Calculated properties

r2SCAN+rVV10 gives a single Ru adatom on the W(110) surface whose outermost layer is one-quarter Sb (remark: the adatom is metastable, as it's lower once it enters or rearranges the surface; the adatom is partly embedded, or the surface buckles under it; the added element's arrangement is assumed) a nearest W neighbor distance at the minimum-energy binding site of 2.39 angstrom, a height h at the preferred adsorption site, above the top atom of the clean surface of 0.64 angstrom, an atoms-in-molecules (AIM) charge at the lowest-energy site of -0.66 e and a magnitude of the Hirshfeld atomic spin population N↑ − N↓ of the adatom at the minimum-energy site of 0.00 μ_B.